At the r²SCAN level, Li2Er3Rh5 (R-3m, No. 166) shows a density ρ of 10.23 g/cm³ and an electronic density of states at the Fermi level N(EF) of 0.538 per eV per atom.

According to r²SCAN, RbCoPd4 (Cmmm) has a maximum magnetic moment on an individual atom of 2.37 μ_B, a magnetisation μ0M of 0.00 T, an unsigned degree of spin polarisation at EF of 0.0 % and an energy by which FM order is favored over the best competing order of -5 meV per magnetic atom.

At the r²SCAN level, Rh2VGe (I4/mmm, No. 139) shows a mean atomic volume of 13.7 Å³/atom.

According to r²SCAN, β-MnO2 has a net magnetic moment μ of 0.00 μ_B/atom.

According to r²SCAN, ThFe2B2 (I4/mmm, No. 139) has a mean atomic volume of 13.0 Å³/atom.

At the PBE level, Cs2CoS2 (Ibam, No. 72) shows a formation energy of -0.79 eV atom⁻¹.

According to r²SCAN+D4, Se4O12 (I-4, No. 82) has a formation energy of -0.39 eV atom⁻¹. When SeO3 (tetragonal, P-421c) is measured, the formation enthalpy is -167 kJ/mol.

At the PBEsol+DMFT at 600 K with a fixed double counting level, Ti4MnGa3 (I4/mcm) (double counting: fixed, kelvin: 600) shows a magnetic-ion contribution to the states at the poorer edge of the DMFT gap (0 if there is no gap or a wide band sets it) of 0.0 %.

According to r²SCAN, LiMg2In (Fm-3m, No. 225) has a net magnetic moment μ of 0.00 μ_B/atom.

According to r²SCAN+rVV10, cubic perovskite PbMoO3 has a net magnetic moment μ of 0.00 μ_B/atom.

According to r²SCAN, WRuB (Cmcm, No. 63) (NM calculation) has a formation energy of -0.12 eV atom⁻¹.

According to r²SCAN, Sc2AlB2 (Cmmm, No. 65) has a net magnetic moment μ of 0.00 μ_B/atom.